Computed values

TiW4C5 (space group R-3m) was studied in r2SCAN meta-GGA, where its calculated density equals 13.51 g cm⁻³, its E_compound − E_competing phases equals 50 meV atom⁻¹, its cohesive energy (E_coh) equals 7.76 eV per atom and its N(EF) equals 0.15 per eV per atom.

Within r2SCAN meta-GGA, Na5Cu4O9 (space group C2/m) is found to have a calculated density of 4.11 g cm⁻³, an E_compound − E_competing phases of 41 meV atom⁻¹ and a cohesive energy (E_coh) of 3.71 eV per atom.

Within GGA-PBE, Gd3Zn11 (space group Immm) is found to have a calculated density of 7.72 g cm⁻³, an E_compound − E_competing phases of -7 meV atom⁻¹, a cohesive energy (E_coh) of 2.00 eV per atom and a N(EF) of 0.57 per eV per atom.

Within GGA-PBE, NiAs-type nickel selenide is found to have a calculated density of 7.38 g cm⁻³, a cohesive energy (E_coh) of 3.92 eV per atom and a N(EF) of 0.67 per eV per atom. Measurements on NiSe (P63/mmc) find a density of 7.2 g/cm³ (hexagonal, 298 K). Measurements on NiSe (phase not stated) find a cohesive energy of 728 kJ/mol (heats of formation).

Within r2SCAN+U, KFeO3 (space group P6_3/mmc) is found to have a calculated density of 3.41 g cm⁻³ and an E_compound − E_competing phases of 133 meV atom⁻¹.

Within r2SCAN meta-GGA, IrGe (space group C2/m) is found to have a calculated density of 13.72 g cm⁻³, an E_compound − E_competing phases of 124 meV atom⁻¹, a cohesive energy (E_coh) of 5.71 eV per atom and a N(EF) of 0.33 per eV per atom.

CsBaVS4 (space group P21/m) was studied in GGA-PBE, where its calculated density equals 3.26 g cm⁻³, its E_compound − E_competing phases equals -57 meV atom⁻¹ and its cohesive energy (E_coh) equals 4.33 eV per atom.

Within r2SCAN meta-GGA, Cu3S2 (space group P-4m2) is found to have a calculated density of 5.44 g cm⁻³, an E_compound − E_competing phases of 33 meV atom⁻¹, a cohesive energy (E_coh) of 3.75 eV per atom and a N(EF) of 0.56 per eV per atom.